Computed values

Slip by 1/2[1-10] on the (111) plane in silicon (space group Fd-3m) (in the shuffle set, with 2×10²⁰ free electrons per cm³) was studied in LDA on r2SCAN geometries (remark: not checked against measurements), where its unstable stacking energy, atoms relaxed laterally as well as along the fault normal equals 1391 mJ/m².

Slip by 1/2[1-10] on the (111) plane in indium antimonide (space group F-43m) (in the shuffle set) was studied in HSE06 on r2SCAN geometries (remark: not checked against measurements; the cell has little or no gap), where its unstable stacking energy, atoms relaxed laterally as well as along the fault normal equals 721 mJ/m².